{"compound": "HfZr2TiO8", "space_group": "I-4", "method": "WC", "remark": "doubtful: it includes the strain energy of another functional's geometry", "E_mix (ref. HfZr3O8 and HfTi3O8, both I-42m) [meV/atom]": -19.31}